At the PBEsol level, a lone Co adatom on the Ga-alloyed Cu(100) surface, with Ga in 25% of top-layer sites (remark: the same calculation in r2SCAN+rVV10 missed its lab check on metal adatoms; the added element's arrangement is assumed) shows an adsorption energy referenced to the isolated gas-phase atom (negative if bound) of -3.759 eV.